Simulation summary

Formula	Space group	Case	Theory	Remark	Result	measured
ordered Al₀.₅Ga₀.₅S	Cm	-	HSE06+D3(BJ)	-	theoretical smallest direct gap 2.656 eV; hole mass (harmonic mean over directions) 0.985 m_e; shear modulus (Hill average) 20.28 GPa; Young's modulus (Hill average) 51.04 GPa; Poisson's ratio (Hill average) 0.259	-
SnAs3	Pmm2	-	MACE-MPA-0 (machine-learned potential)	doubtful: it relaxed to a cell whose proportions differ from the given one's by over 8%; without LO-TO splitting	highest zone-center phonon frequency 207 cm-1	-
Hf3NbC2N2	Pmm2	-	r²SCAN	-	density of states within about 0.2 eV of the Fermi level 0.238 states/eV per atom	-
K2AlTlTe4	I-42m	-	GGA-PBEsol	-	volume 32.6 Å³/atom	-
AuCuAl2Se4	I-4	-	SevenNet-0 (machine-learned potential)	-	volume 23.7 Å³/atom	-
rubidium silver gold telluride Rb₂AgAuTe₂	P-6m2	-	PET-MAD-S 1.6+D3(BJ) (machine-learned potential)	-	volume 33.0 Å³/atom	-
Ba2Ca2Au4AsP3	Cm	-	PET-OMAD-S (machine-learned potential)	-	formation energy -0.91 eV/atom	-
AlIr2Sn2	P-3m1	-	r²SCAN	-	density 11.89 g/cm³; mean distance to the nearest neighbour 2.681 Å; lattice constant a 4.352 Å; lattice constant c 5.525 Å; mean distance from the Al site to its 6 nearest neighbours 2.659 Å	-
AsCdSe₃	R-3	-	mBEEF	-	mean electron effective mass 0.22 m_e	-
Ca-Cu-In compound CaCu₂In	Fm-3m	-	GGA-PBEsol	-	elastic Debye temperature 249.2 K	-
GaMg2Ge	R3m	-	rev-vdW-DF2	-	density of states within about 0.2 eV of the Fermi level 0.408 states/eV per atom; mean Fermi velocity 7.886 10⁵ m/s	-
Nb-Cu compound Nb₂Cu	P2₁/m	-	r²SCAN	-	lowest optical phonon at the zone centre (negative if imaginary) 87.06 cm⁻¹	-
NaLiTa2S4	P-3m1	-1.5% biaxial strain in the (0001) plane	LDA+SOC	-	energy relative to the unstrained cell 5.405 meV/atom; mean in-plane stress, positive in tension -3.723 GPa	-
Sc₄Se₃Si	I4/mmm	ε_[100] = -2%, uniaxial	r²SCAN	-	lattice constant c 11.05 Å; density 4.584 g/cm³; mean distance to the nearest neighbour 2.650 Å; shortest distance from Si to its first shell of neighbours 2.613 Å; longest distance from Si to its first shell of neighbours 2.731 Å; mean transverse strain 0.290 %	-
Hf-Ta-Mo compound HfTaMo₂	P4/mmm	-	HSE	without LO-TO splitting	highest zone-center phonon frequency 210 cm-1	-
CaIr₂PbSi	I4mm	with the lattice vectors of CaIr₂SiGe	GGA-PBEsol	without LO-TO splitting	highest zone-center phonon frequency 484 cm-1	-
Cu2VTeS3	Cm	+1.5% biaxial strain in the (001) plane, other dimensions held	mBEEF	-	theoretical band gap 0.00 eV	-
Ru-Pt compound RuPt	P4/mmm	-	HSEsol	without LO-TO splitting	highest zone-center phonon frequency 217 cm-1	-
zirconium nickel phosphide Zr₂NiP	Amm2	-	GGA-PBEsol	-	density of states within about 0.2 eV of the Fermi level 0.778 states/eV per atom; mean Fermi velocity 2.711 10⁵ m/s; shear modulus (Hill average) 86.04 GPa; Young's modulus (Hill average) 219.9 GPa; Drude plasma energy (mean over directions) 3.083 eV; resistivity times mean free path, ρλ (mean over directions) 15.86 10⁻¹⁶ Ω m²	-
Mg-Sc-Cu compound MgScCu₂	Fm-3m	-	LDA	-	lowest optical phonon at the zone centre (negative if imaginary) 101.6 cm⁻¹	-
Al₄AsN₂P	I-4	-	r2SCAN+D3(BJ)-ATM+SOC	-	volume 14.9 Å³/atom	-
α-O	C2/m	-	rev-vdW-DF2	-	net magnetic moment 1.00 μB/atom	-
Pt-Ti-Ga compound PtTiGa	P6₃/mmc	-	TASK	-	density of states within about 0.2 eV of the Fermi level 0.871 states/eV per atom	-
yttrium gallium nitride Y₃GaN	Pm-3m	ε_[001] = +1.6%, uniaxial	LDA	-	density of states within about 0.2 eV of the Fermi level 0.346 states/eV per atom; energy relative to the unstrained cell 3.137 meV/atom; uniaxial stress, positive in tension 3.159 GPa	-
vanadium aluminum carbide V₂AlC	R3m	-	WC	-	density of states within about 0.2 eV of the Fermi level 0.535 states/eV per atom; mean Fermi velocity 3.225 10⁵ m/s	-
BaSeBr	Immm	-	WC	doubtful: it includes the strain energy of another functional's geometry	formation energy -1.86 eV/atom	-
ordered Mo₀.₅W₀.₅N	P-6m2	-	r²SCAN	-	density of states within about 0.2 eV of the Fermi level 0.664 states/eV per atom; mean Fermi velocity 4.822 10⁵ m/s	-
europium iridium germanide EuIr₂Ge₂	I4/mmm	with the lattice vectors of CaIr₂Ge₂	MACE-MPA-0 (machine-learned potential)	-	lowest optical phonon at the zone centre (negative if imaginary) 79.39 cm⁻¹	-
3R-WSe2	R3m	-	rev-vdW-DF2	-	density 9.157 g/cm³; mean distance to the nearest neighbour 2.544 Å; lattice constant a 3.305 Å; lattice constant c 19.66 Å; mean distance from the Se site to its 3 nearest neighbours 2.544 Å	WSe2 (P63/mmc): density = 9.2 g/cm³
Mg₂Se₃TeZn₂	Cm	-	MACE-MPA-0 (machine-learned potential)	-	bulk modulus 44 GPa	-
Mg-La-Al-Pb compound MgLaAlPb₂	P3m1	-	r²SCAN	-	formation energy -0.38 eV/atom	-
Ruddlesden-Popper Ba₂O₄Sn	I4/mmm	-	r²SCAN	-	theoretical band gap 3.45 eV	-